Simulation summary

gaseous AlH(OSiH3), name: hydrido(siloxo)aluminium | binary-encounter-Bethe (BEB) theory on G0W0 levels//ωB97X-D3(BJ) (remark: not checked against measurements) | total electron-impact ionization cross section at 10 eV: 0.286 Å² | total electron-impact ionization cross section at 12 eV: 0.637 Å² | total electron-impact ionization cross section at 15 eV: 1.91 Å² | total electron-impact ionization cross section at 20 eV: 4.27 Å² | total electron-impact ionization cross section at 30 eV: 7.26 Å² | total electron-impact ionization cross section at 50 eV: 9.27 Å²
gaseous NbH4, name: niobium tetrahydride | binary-encounter-Bethe (BEB) theory on G0W0 levels//ωB97X-D3(BJ) (remark: not checked against measurements) | total electron-impact ionization cross section at 10 eV: 0.132 Å² | total electron-impact ionization cross section at 12 eV: 0.467 Å² | total electron-impact ionization cross section at 15 eV: 2.02 Å² | total electron-impact ionization cross section at 20 eV: 4.09 Å² | total electron-impact ionization cross section at 30 eV: 6.29 Å² | total electron-impact ionization cross section at 50 eV: 7.53 Å²
gaseous PCl2, name: phosphorus dichloride | binary-encounter-Bethe (BEB) theory on G0W0 levels//ωB97X-D3(BJ) (remark: not checked against measurements) | total electron-impact ionization cross section at 10 eV: 0.113 Å² | total electron-impact ionization cross section at 12 eV: 0.384 Å² | total electron-impact ionization cross section at 15 eV: 1.70 Å² | total electron-impact ionization cross section at 20 eV: 4.29 Å² | total electron-impact ionization cross section at 30 eV: 7.65 Å² | total electron-impact ionization cross section at 50 eV: 10.1 Å²
gaseous NbOCl2, name: dichlorooxoniobium | binary-encounter-Bethe (BEB) theory on G0W0 levels//ωB97X-D3(BJ) (remark: not checked against measurements) | total electron-impact ionization cross section at 10 eV: 0.0578 Å² | total electron-impact ionization cross section at 12 eV: 0.206 Å² | total electron-impact ionization cross section at 15 eV: 1.67 Å² | total electron-impact ionization cross section at 20 eV: 4.72 Å² | total electron-impact ionization cross section at 30 eV: 8.62 Å² | total electron-impact ionization cross section at 50 eV: 11.8 Å²
gaseous ZnEt(OMe), name: ethyl(methoxo)zinc | binary-encounter-Bethe (BEB) theory on Hartree-Fock orbitals with an ωB97M-V threshold (remark: not checked against measurements) | total electron-impact ionization cross section at 10 eV: 0.0623 Å²
gaseous SeH(SiH3), name: hydrido(silyl)selenium | binary-encounter-Bethe (BEB) theory on G0W0 levels//ωB97X-D3(BJ) (remark: not checked against measurements) | total electron-impact ionization cross section at 10 eV: 0.128 Å² | total electron-impact ionization cross section at 12 eV: 0.657 Å² | total electron-impact ionization cross section at 15 eV: 2.14 Å² | total electron-impact ionization cross section at 20 eV: 4.65 Å² | total electron-impact ionization cross section at 30 eV: 7.75 Å² | total electron-impact ionization cross section at 50 eV: 9.51 Å²
gaseous ZnMe(SiH3), name: methyl(silyl)zinc | binary-encounter-Bethe (BEB) theory on G0W0 levels//ωB97X-D3(BJ) (remark: not checked against measurements) | total electron-impact ionization cross section at 10 eV: 0.149 Å² | total electron-impact ionization cross section at 12 eV: 0.592 Å² | total electron-impact ionization cross section at 15 eV: 2.17 Å² | total electron-impact ionization cross section at 20 eV: 4.83 Å² | total electron-impact ionization cross section at 30 eV: 8.32 Å² | total electron-impact ionization cross section at 50 eV: 10.8 Å²
gaseous PH2(NH2), name: aminophosphine | binary-encounter-Bethe (BEB) theory on G0W0 levels//ωB97X-D3(BJ) (remark: not checked against measurements) | total electron-impact ionization cross section at 10 eV: 0.0146 Å² | total electron-impact ionization cross section at 12 eV: 0.575 Å² | total electron-impact ionization cross section at 15 eV: 1.49 Å² | total electron-impact ionization cross section at 20 eV: 3.16 Å² | total electron-impact ionization cross section at 30 eV: 5.49 Å² | total electron-impact ionization cross section at 50 eV: 7.17 Å²